DFT results

| formula | space group | method | result |
|---|---|---|---|
| KNi2In9 | P6/mmm, No. 191 | r2SCAN | width of the photon-energy range with indefinite permittivity 0.00 eV; C* 2; CIELAB L* 85.4; redness (a*) 2; CIE b* 0.0; lowest plasma energy ħω_p over all polarisations 3.49 eV |
| NbZn2Ga | P4/mmm, No. 123 | r2SCAN+rVV10 | width of the photon-energy range with indefinite permittivity 0.00 eV; C* 2; CIELAB L* 72.7; redness (a*) 0.00; CIE b* -2; lowest plasma energy ħω_p over all polarisations 4.89 eV |
| Sc4In2O | I4/mmm, No. 139 | r2SCAN | width of the photon-energy range with indefinite permittivity 0.00 eV; C* 5; CIELAB L* 73; redness (a*) 4; CIE b* 2; solar absorptivity of a planar surface 47 % |
| Sc2Ni2In | P4/mbm, No. 127 | r2SCAN+rVV10 | width of the photon-energy range with indefinite permittivity 0.00 eV; C* 3; CIELAB L* 78; redness (a*) 2; CIE b* 2; lowest plasma energy ħω_p over all polarisations 2.77 eV |
| Ti4SiN3 | P63/mmc, No. 194 | r2SCAN | width of the photon-energy range with indefinite permittivity 0.00 eV; C* 14; CIELAB L* 86; redness (a*) -6; CIE b* 12; lowest plasma energy ħω_p over all polarisations 4.26 eV |
| Nb3Mo3AlSn | R3, No. 146 | r2SCAN+rVV10 | width of the photon-energy range with indefinite permittivity 0.00 eV; C* 2; CIELAB L* 80; redness (a*) 1; CIE b* -2; lowest plasma energy ħω_p over all polarisations 1.91 eV |
| TmLu2Fe9 | R-3m, No. 166 | r2SCAN | width of the photon-energy range with indefinite permittivity 0.00 eV; C* 3; CIELAB L* 80; redness (a*) -1; CIE b* 3; lowest plasma energy ħω_p over all polarisations 2.45 eV |
| Ac3SnSe2 | P-3m1, No. 164 | r2SCAN+rVV10 | width of the photon-energy range with indefinite permittivity 0.00 eV; C* 1; CIELAB L* 60; redness (a*) 0.00; CIE b* 1; lowest plasma energy ħω_p over all polarisations 2.54 eV |
| C15b Laves phase CaMgNi4 | - | r2SCAN | width of the photon-energy range with indefinite permittivity 0.00 eV; C* 10; CIELAB L* 82.6; redness (a*) -2; CIE b* 10; lowest plasma energy ħω_p over all polarisations 3.36 eV |
| TiNb3Al2C2 | P3m1, No. 156 | r2SCAN | width of the photon-energy range with indefinite permittivity 0.00 eV; C* 4; CIELAB L* 72; redness (a*) 3; CIE b* -2; lowest plasma energy ħω_p over all polarisations 1.92 eV |
| AlB2-type TaB2 | - | r2SCAN | width of the photon-energy range with indefinite permittivity 0.00 eV; C* 1; CIELAB L* 87; redness (a*) 0.00; CIE b* 1; lowest plasma energy ħω_p over all polarisations 9.15 eV |
| HgCdTeS | R3m, No. 160 | r2SCAN+rVV10 | width of the photon-energy range with indefinite permittivity 0.00 eV; C* 2; CIELAB L* 62; redness (a*) -2; CIE b* -1; solar absorptivity of a planar surface 72 % |